Simulation summary

- gas-phase reaction WCl5 + Si(OCH3)(OSiH3)3 → W(CH3O)Cl4 + SiCl(OSiH3)3, second reactant: a molecular model of a methoxy group; surface modeled: silica: ωB97M-V//ωB97X-D3(BJ) (remark: not checked against measurements; strong spin-orbit coupling is left out) reaction Gibbs energy ΔrG at 100 °C and 1 bar -33.5 kJ mol⁻¹, reaction Gibbs energy ΔrG at 200 °C and 1 bar -34.5 kJ mol⁻¹, reaction Gibbs energy ΔrG at 300 °C and 1 bar -35.5 kJ mol⁻¹, reaction Gibbs energy ΔrG at 400 °C and 1 bar -36.5 kJ mol⁻¹
- gas-phase reaction HfCl4 + Si(NH2)(OSiH3)3 → Hf(NH2)Cl3 + SiCl(OSiH3)3, second reactant: a molecular model of an amino group on oxide; surface modeled: silicon oxynitride: ωB97M-V//ωB97X-D3(BJ) (remark: not checked against measurements; the pair has a much lower bound form, so the molecule may stay on the site instead) reaction Gibbs energy ΔrG at 100 °C and 1 bar 31.0 kJ mol⁻¹, reaction Gibbs energy ΔrG at 200 °C and 1 bar 27.8 kJ mol⁻¹, reaction Gibbs energy ΔrG at 300 °C and 1 bar 24.6 kJ mol⁻¹, reaction Gibbs energy ΔrG at 400 °C and 1 bar 21.4 kJ mol⁻¹